DFT results

Pd at the Σ27(115)[1-10] STGB in fcc Cu, solute swapped for a Cu atom 0.3 Å from the plane of the boundary, one per 1.00 nm² of boundary area by r²SCAN (remark: this method missed its lab check) → ΔE_seg (bulk Cu substitutional reference, negative = exothermic segregation) -0.02 eV